With a learned potential, on a structure that the potential relaxed and DFT didn't, we obtain for O6Pt2Zr (No. 136) a mean atomic volume of the structure optimised with a machine-learned potential and not with DFT of 11.40 Å3/atom, a MLFF formation energy E_form of the MLFF-optimised structure without DFT re-optimisation of -1.601 eV atom⁻¹ and a ML-potential decomposition energy (negative if stable, structure relaxed by the potential and not by DFT) of 62 meV atom⁻¹.
With a learned potential, on a structure that the potential relaxed and DFT didn't, we obtain for CaMo2O4 (No. 2) a mean atomic volume of the structure optimised with a machine-learned potential and not with DFT of 12.01 Å3/atom, a MLFF formation energy E_form of the MLFF-optimised structure without DFT re-optimisation of -2.354 eV atom⁻¹ and a ML-potential decomposition energy (negative if stable, structure relaxed by the potential and not by DFT) of -16 meV atom⁻¹.
With a learned potential, on a structure that the potential relaxed and DFT didn't, we obtain for Li5Si3 (No. 166) a mean atomic volume of the structure optimised with a machine-learned potential and not with DFT of 15.98 Å3/atom, a MLFF formation energy E_form of the MLFF-optimised structure without DFT re-optimisation of -0.158 eV atom⁻¹ and a ML-potential decomposition energy (negative if stable, structure relaxed by the potential and not by DFT) of 89 meV atom⁻¹.
With a learned potential, on a structure that the potential relaxed and DFT didn't, we obtain for B5Ir3W2 (No. 38) a mean atomic volume of the structure optimised with a machine-learned potential and not with DFT of 10.71 Å3/atom, a MLFF formation energy E_form of the MLFF-optimised structure without DFT re-optimisation of -0.134 eV atom⁻¹ and a ML-potential decomposition energy (negative if stable, structure relaxed by the potential and not by DFT) of 197 meV atom⁻¹.
With a learned potential, on a structure that the potential relaxed and DFT didn't, we obtain for BiDyO3 (No. 161) a mean atomic volume of the structure optimised with a machine-learned potential and not with DFT of 16.01 Å3/atom, a MLFF formation energy E_form of the MLFF-optimised structure without DFT re-optimisation of -2.516 eV atom⁻¹ and a ML-potential decomposition energy (negative if stable, structure relaxed by the potential and not by DFT) of 21 meV atom⁻¹.
Calculations on AgBe4Mg (No. 216) with a learned potential, on a structure that the potential relaxed and DFT didn't yield a mean atomic volume of the structure optimised with a machine-learned potential and not with DFT of 10.93 Å3/atom, a MLFF formation energy E_form of the MLFF-optimised structure without DFT re-optimisation of 0.033 eV atom⁻¹ and a ML-potential decomposition energy (negative if stable, structure relaxed by the potential and not by DFT) of 100 meV atom⁻¹.
With a learned potential, on a structure that the potential relaxed and DFT didn't, we obtain for Co2GeY (No. 62) a mean atomic volume of the structure optimised with a machine-learned potential and not with DFT of 15.60 Å3/atom, a MLFF formation energy E_form of the MLFF-optimised structure without DFT re-optimisation of -0.406 eV atom⁻¹ and a ML-potential decomposition energy (negative if stable, structure relaxed by the potential and not by DFT) of 134 meV atom⁻¹.
Calculations on SSc3Se3 (No. 221) with a learned potential, on a structure that the potential relaxed and DFT didn't yield a mean atomic volume of the structure optimised with a machine-learned potential and not with DFT of 21.18 Å3/atom, a MLFF formation energy E_form of the MLFF-optimised structure without DFT re-optimisation of -1.893 eV atom⁻¹ and a ML-potential decomposition energy (negative if stable, structure relaxed by the potential and not by DFT) of 114 meV atom⁻¹.
With a learned potential, on a structure that the potential relaxed and DFT didn't, we obtain for BiMo4NbO16 (No. 28) a mean atomic volume of the structure optimised with a machine-learned potential and not with DFT of 13.46 Å3/atom, a MLFF formation energy E_form of the MLFF-optimised structure without DFT re-optimisation of -1.963 eV atom⁻¹ and a ML-potential decomposition energy (negative if stable, structure relaxed by the potential and not by DFT) of 71 meV atom⁻¹.
Calculations on Cu12Pd3Si4 (No. 220) with a learned potential, on a structure that the potential relaxed and DFT didn't yield a mean atomic volume of the structure optimised with a machine-learned potential and not with DFT of 12.29 Å3/atom, a MLFF formation energy E_form of the MLFF-optimised structure without DFT re-optimisation of -0.167 eV atom⁻¹ and a ML-potential decomposition energy (negative if stable, structure relaxed by the potential and not by DFT) of 55 meV atom⁻¹.
With a learned potential, on a structure that the potential relaxed and DFT didn't, we obtain for Bi3NaS5 (No. 12) a mean atomic volume of the structure optimised with a machine-learned potential and not with DFT of 25.80 Å3/atom, a MLFF formation energy E_form of the MLFF-optimised structure without DFT re-optimisation of -0.481 eV atom⁻¹ and a ML-potential decomposition energy (negative if stable, structure relaxed by the potential and not by DFT) of 36 meV atom⁻¹.
Calculations on Sb5Te4 (No. 164) with a learned potential, on a structure that the potential relaxed and DFT didn't yield a mean atomic volume of the structure optimised with a machine-learned potential and not with DFT of 30.79 Å3/atom, a MLFF formation energy E_form of the MLFF-optimised structure without DFT re-optimisation of -0.046 eV atom⁻¹ and a ML-potential decomposition energy (negative if stable, structure relaxed by the potential and not by DFT) of 48 meV atom⁻¹.
With a learned potential, on a structure that the potential relaxed and DFT didn't, we obtain for As2CaGa2S2Se2 (No. 166) a mean atomic volume of the structure optimised with a machine-learned potential and not with DFT of 23.70 Å3/atom, a MLFF formation energy E_form of the MLFF-optimised structure without DFT re-optimisation of -0.934 eV atom⁻¹ and a ML-potential decomposition energy (negative if stable, structure relaxed by the potential and not by DFT) of 68 meV atom⁻¹.
With a learned potential, on a structure that the potential relaxed and DFT didn't, we obtain for Li2PdAg2 (P63/mmc) a mean atomic volume of the structure optimised with a machine-learned potential and not with DFT of 15.07 Å3/atom, a MLFF formation energy E_form of the MLFF-optimised structure without DFT re-optimisation of -0.195 eV atom⁻¹ and a ML-potential decomposition energy (negative if stable, structure relaxed by the potential and not by DFT) of 43 meV atom⁻¹.
Calculations on InZn2 (No. 194) with a learned potential, on a structure that the potential relaxed and DFT didn't yield a mean atomic volume of the structure optimised with a machine-learned potential and not with DFT of 18.47 Å3/atom, a MLFF formation energy E_form of the MLFF-optimised structure without DFT re-optimisation of 0.052 eV atom⁻¹ and a ML-potential decomposition energy (negative if stable, structure relaxed by the potential and not by DFT) of 52 meV atom⁻¹.
Calculations on Ca3MoN3 (P63/m) with a learned potential, on a structure that the potential relaxed and DFT didn't yield a mean atomic volume of the structure optimised with a machine-learned potential and not with DFT of 17.36 Å3/atom, a MLFF formation energy E_form of the MLFF-optimised structure without DFT re-optimisation of -0.827 eV atom⁻¹ and a ML-potential decomposition energy (negative if stable, structure relaxed by the potential and not by DFT) of 75 meV atom⁻¹.